DFT results

| Crystal | Space group | Case | Functional | Result | lab value |
|---|---|---|---|---|---|
| Au | Fm-3m | - | TPSS | C44 41.25 GPa; ν_H 0.422; v_L (polycrystal) 3.283 km s⁻¹; polycrystalline transverse sound velocity 1.207 km s⁻¹; Debye temperature from elastic wave velocities 157.3 K | C44 42 GPa (fcc), Poisson's ratio 0.42 (hard drawn), longitudinal speed of sound 3240 m/s (293 K, hard-drawn), transverse speed of sound 1200 m/s, or 1.2 km/s (293 K, hard drawn), Debye temperature 162 K (fcc) |
| Ga5InP2As4 | R3 | - | MACE-MPA-0 (machine-learned potential) | C44 26.72 GPa | - |
| In2GaAs3 | I-4m2 | lattice fixed to that of In2GaP3 | PET-OMat-S (machine-learned potential) | C44 35.18 GPa; ν_H 0.370; v_L (polycrystal) 4.543 km s⁻¹; polycrystalline transverse sound velocity 2.060 km s⁻¹; Debye temperature from elastic wave velocities 238.1 K | - |
| CuAlGaSe4 | I-4 | - | PET-MAD-S 1.6 (machine-learned potential) | C44 26.06 GPa; ν_H 0.302; v_L (polycrystal) 3.725 km s⁻¹; polycrystalline transverse sound velocity 1.983 km s⁻¹; Debye temperature from elastic wave velocities 229.9 K | - |
| CdZnSe2 | P3m1 | - | PET-OMAD-S (machine-learned potential) | C44 17.46 GPa; ν_H 0.341; v_L (polycrystal) 3.839 km s⁻¹; polycrystalline transverse sound velocity 1.886 km s⁻¹; Debye temperature from elastic wave velocities 215.1 K | - |
| Sn7Si3 | R3m | - | SevenNet-l3i5 (machine-learned potential) | C44 13.42 GPa; ν_H 0.327; estimated Vickers hardness (empirical correlation) 2.472 GPa; v_L (polycrystal) 3.616 km s⁻¹; polycrystalline transverse sound velocity 1.833 km s⁻¹; Debye temperature from elastic wave velocities 194.3 K | - |
| LaVO2S | P4/mmm | - | PET-OMat-S (machine-learned potential) | C44 23.67 GPa; ν_H 0.310; v_L (polycrystal) 6.004 km s⁻¹; polycrystalline transverse sound velocity 3.148 km s⁻¹; Debye temperature from elastic wave velocities 420.8 K | - |
| CaAl2TiO6 | P4/mmm | - | rigid-ion Morse (force field) | C44 54.90 GPa; ν_H 0.362; v_L (polycrystal) 8.338 km s⁻¹; polycrystalline transverse sound velocity 3.876 km s⁻¹; Debye temperature from elastic wave velocities 603.3 K | - |
| Sn4Ge7Si | P3m1 | - | PET-OMAD-S (machine-learned potential) | C44 19.99 GPa | - |
| Na2Zn3Te4 | P-43m | - | LDA | C44 6.34 GPa | - |
| Cu2InAlO4 | P-3m1 | - | MACE-MPA-0 (machine-learned potential) | C44 23.80 GPa; ν_H 0.352; v_L (polycrystal) 5.763 km s⁻¹; polycrystalline transverse sound velocity 2.755 km s⁻¹; Debye temperature from elastic wave velocities 399.9 K | - |
| K | Im-3m | - | optB88-vdW | C44 2.62 GPa; ν_H 0.389 | C44 1.88 GPa (bcc, single crystal, 295 K, adiabatic), Poisson's ratio 0.35 (bcc) |
| LiBiO3 | R-3c | - | MACE-MPA-0+D3(BJ) (machine-learned potential) | C44 55.13 GPa | - |
| Zn4TeSe2S | P-42m | - | Stillinger-Weber (force field) | C44 40.62 GPa; ν_H 0.309; v_L (polycrystal) 4.849 km s⁻¹; polycrystalline transverse sound velocity 2.550 km s⁻¹; Debye temperature from elastic wave velocities 296.1 K | - |
| In2GeS | R3m | - | SevenNet-0 (machine-learned potential) | C44 10.04 GPa; ν_H 0.386; v_L (polycrystal) 3.225 km s⁻¹; polycrystalline transverse sound velocity 1.392 km s⁻¹; Debye temperature from elastic wave velocities 152.1 K | - |
| Fe2Pt2SnSb | R3m | - | PET-OMat-S (machine-learned potential) | C44 23.29 GPa | - |